compound & space group & system & theory & remark & result \\
\hline
monoclinic IGZO & P2/m & (N_O–V_Zn) defect complex, Ga and Zn ordered in rows, charge -2, spin 1/2, on the O site with 2 Ga and 2 Zn at a mean 2.03 Å, about Cs symmetry, nucleus: O with 1 Zn at 2.13 Å and 3 In at 2.14 Å, 2.9 Å from the atom with the most spin & DD-PBE0 on HSE06 geometries & - & isotropic part of the ¹⁷O hyperfine tensor -6.69 MHz; b(¹⁷O) in A∥ = a + 2b -2.88 MHz; ¹⁷O nuclear quadrupole coupling e²Qq/h 1.24 MHz; atomic spin population (Voronoi partitioning) 0.014 electrons \\
cubic tungsten mononitride & Pm-3m & fluorine interstitial migration, at rest F takes a site of N and pushes that atom out, under 1 bar of F2, as if the solution stayed dilute and no compound formed & RPBE + harmonic transition-state theory on rescaled r2SCAN geometries and vibrations & not checked against measurements; the lowest interstitial has a host atom off its site, which may take a high barrier to reach; in the undisturbed crystal it would dissolve less, bind to vacancies much more strongly and perhaps move faster; a lower path may have been missed; reaching this path from the most stable site may cost more; beyond the dilute limit, so only a formal value & base-10 logarithm of the permeability in atoms per meter per second at 100 °C -35.4; base-10 logarithm of the permeability in atoms per meter per second at 400 °C -11.7 \\
the gas-phase dissociative electron attachment e⁻ + AsOF2 → AsOF + F⁻ & - & - & ωB97M-V//ωB97X-D3(BJ) & not checked against measurements & 0 K thermochemical threshold energy -0.90 eV \\
Si-O bond breaking by acid hydrolysis (H3O⁺, aqueous) in the Si(CH3)(OH)2-OSiH3 cluster model of a low-dielectric-constant organosilicate & - & plus 3 explicit H2O, etchant conc. 1 M, proceeding associatively & ωB97M-V/SMD//B3LYP-D4 & this method missed its lab check; probably too high, as the hydronium must stay beside the bond & electronic part (gas phase) of the Gibbs activation barrier at 25 °C -18.0 kJ mol⁻¹; continuum solvation contribution to ΔG‡ at 25 °C 45.7 kJ mol⁻¹; ΔZPE term of the free-energy barrier ΔG‡ at 25 °C 3.8 kJ mol⁻¹; thermal enthalpy term in the activation free energy at 25 °C -3.9 kJ mol⁻¹; entropic contribution (−TΔS‡) to the Gibbs free energy of activation at 25 °C 60.1 kJ mol⁻¹ \\
gas-phase unimolecular decomposition of the InBr3(C2H4) cation to InBr2(C2H4) + Br⁺ & - & - & ωB97M-V//ωB97X-D3(BJ) & not checked against measurements & ΔE of dissociation at 0 K 5.43 eV \\
gas-phase ion-pair formation e⁻ + InMe(OEt) → InMe⁺ + OEt⁻ + e⁻ & - & - & CCSD(T)//ωB97X-D3(BJ) & not checked against measurements & 0 K thermochemical threshold energy 7.63 eV \\
the Al vacancy on Al/Sc-terminated L12 Al3Sc(100) & - & ideal cut, lowest-energy termination & PBEsol + transition-state theory with r2SCAN vibrations & the same calculation in r2SCAN missed its lab check on pure metals' adatoms; uses lower magnetic states in which it wasn't relaxed & lg D_defect (D in cm²/s, 300 °C) -21.7; common logarithm of the surface mass-transport product δD (cm³/s) in stoichiometric material at 100 °C -56.3; common logarithm of the surface mass-transport product δD (cm³/s) in stoichiometric material at 300 °C -38.9; common logarithm of the surface mass-transport product δD (cm³/s) in stoichiometric material at 400 °C -34.1 \\
HfZrO4 & Pc & Rh on Hf's site, an ordered alloy, in its lowest form at each charge & r2SCAN & the supercell may bias an open shell's anisotropy; not checked against measurements & rate of change of formation energy with (001) in-plane biaxial tensile strain at charge 0 1 meV/%; strain coefficient of the formation energy for uniaxial stress along [100], tension positive, charge state q = 0 -24 meV/% \\